* InZn5Y2 (Cmcm, #63): r2SCAN meta-GGA absorption of a small sphere in water (400 to 700 nm) 18 μm²/μm³, absorption of a small sphere in water (700 to 1350 nm) 5.6 μm²/μm³
* NiIr4CuGa2 (P4/mmm): r2SCAN meta-GGA absorption of a small sphere in water (400 to 700 nm) 14 μm²/μm³, absorption of a small sphere in water (700 to 1350 nm) 5.5 μm²/μm³